Calculated properties

band alignment (HSE06, as a correction to r2SCAN+rVV10) predicts that a (101)-oriented surface of KLi$_2$NbS$_4$ [I$\bar{4}$2m] (against: InP) has a limiting barrier from InP by HSE06 of 0.05 eV.